First-principles data

According to r2SCAN's bands and phonons, by Fröhlich's formula, wurtzite AsB in P6₃mc, hexagonal has a larger of the electron and hole Fröhlich coupling constants, using r2SCAN phonons of 0.0.